DFT results

formula  symmetry  method  volume-specific absorption cross-section σ_abs/V of a small sphere in H₂O (400–700 nm) [μm²/μm³]  volume-specific absorption cross-section σ_abs/V of a small sphere in H₂O (700–1350 nm) [μm²/μm³]
Ca3Ru2Ge4  C2/m  r²SCAN  16  6.8
BaCuZnSi2  I-4m2  r²SCAN  13  9.1
V4ZnC2S  P-6m2  r²SCAN  16  4.8
Mn2TiGe  Fm-3m  r²SCAN  15  5.4
Y2Pd14B5  I41/amd  r²SCAN  16  5.2
TaNbMnB4  Imm2  r²SCAN  14  4.7
Pd2Cu2Zn3  C2/m  r²SCAN  30  2.9
Ni2RhGe  P4/mmm  r²SCAN  12  3.1
BaCu8As4  I4/m  r²SCAN  14  7.3
TaNb6Rh  Amm2  r²SCAN  12  3.3
LiSrSnN  I4mm  r²SCAN  29  8.4
SrCa2Mg2In2  R-3m  r²SCAN  20  3.6
YZnSi  P-6m2  r²SCAN  15  5.9
ZrTa2Ga2  P4/mbm  r²SCAN  13  6.5
Mo5Rh6Pd  Immm  r²SCAN  7.1  2.2
LaMn2Al9  P6/mmm  r²SCAN  12  3.7
Ca5InGa4  P4/mmm  r²SCAN  25  5.4
BaSc4Al5  P4/mmm  r²SCAN  16  4.1
Y2PtN2  I4/mmm  r²SCAN  24  5.0
Y2B4C  Immm  r²SCAN  21  7.8
La2Au4Ga3Al  P-4m2  r²SCAN  22  6.3
Rh2Pt2Cu  C2/m  r²SCAN  9.0  1.6
Ni9AlAs2  P4/mmm  r²SCAN  18  2.3
Zr3NbO  Pm-3m  r²SCAN  15  4.3
ScNi2P2  I4/mmm  r²SCAN  16  5.7
Sc3RhGa5  Amm2  r²SCAN  13  4.3
Au2SbSe  R-3m  r²SCAN  14  2.8
Sr4Mg6F19  I23  r²SCAN  2.7  14
CaRh2B2  I4/mmm  r²SCAN  18  9.3
LaPt4Bi12  Im-3  r²SCAN+rVV10  14  4.1
Ba2BiO4  I4/mmm  r²SCAN  3.5  22
Ba2Pd2Zn  C2/c  r²SCAN  23  7.3